Computed values

## Cl-covered Si(001)-2×1, strained by −3.0% in its plane, reaction SiCl2(g) + Cl* → SiCl3* (insertion in a surface bond) at a surface Si atom, 2.22 nm² cell
transition-state theory on ωB97M-V//r2SCAN+rVV10 with a CCSD(T) cluster correction results
remark: not checked against measurements
log₁₀ of the first-order rate constant for reaction from the adsorbed state, in s⁻¹, at 800 °C: 8.3

## amorphous SiO2 surface with an OH density of 4.1 nm⁻², reaction O-H* + SiMe3(OMe) → O-SiMe2(OMe)* + CH4 (first ligand exchange), 1.45 nm² cell
transition-state theory on rev-vdW-DF2//r2SCAN+rVV10 results
remark: r2SCAN+rVV10 missed its lab check on barriers; a higher saddle may lie on the way; one patch of a glass that a learned potential made; the reference surface relaxed to a lower form
log₁₀ of the first-order rate constant for reaction from the adsorbed state, in s⁻¹, at 100 °C: -9.8
log₁₀ of the first-order rate constant for reaction from the adsorbed state, in s⁻¹, at 200 °C: -5.2
log₁₀ of the first-order rate constant for reaction from the adsorbed state, in s⁻¹, at 300 °C: -2.2
log₁₀ of the first-order rate constant for reaction from the adsorbed state, in s⁻¹, at 400 °C: -0.1

## otherwise H-terminated Si(110), reaction Br* + H* → HBr(g) (recombinative desorption) at two bonded surface atoms (Ge-Br and Ge-H), 1.25 nm² cell
transition-state theory on rev-vdW-DF2//r2SCAN+rVV10 results
remark: r2SCAN+rVV10 missed its lab check on barriers; the products lie above the transition state
log k (base 10, s⁻¹), 400 °C: 0.4
log k (base 10, s⁻¹), 600 °C: 3.3
log k (base 10, s⁻¹), 800 °C: 5.2
log k (base 10, s⁻¹), 1000 °C: 6.5